Calculated properties

formula; space group; system; method; remark; result
GeO4Sn; #113; (001) surface plane, 6.1 Å thick layer; PBEsol; doubtful; surface energy per unit area 1.17 J/m^2
CdHgS3Zn; #44; -; PET-OMAD-S+D3(BJ) (machine-learned potential); -; "G_Hill 19.27 GPa; E_VRH 52.96 GPa"